{"formula": "Ti3AlC(001)/m-HfO2(001)/Ti3AlC(001) MIM structure", "case": "added B atom (bonded to 2 Al at 2.12 Å, 3 Ti at 2.23 to 2.41 Å and 1 Hf at 2.58 Å; 0.6 Å outside the electrode's outer plane) at interstitial B (0.6 Å outside the electrode's outer plane) in a stack", "xc": "PBEsol ΔSCF on r2SCAN geometries", "remark": "atoms' shifts narrowly missed their lab check; one small model of the interface; the stack's own moments are left out; the oxide's binding energies are probably too high", "B 1s core-electron binding energy (CEBE) from the Fermi level, with one-line calibration to experiment [eV]": 187.46}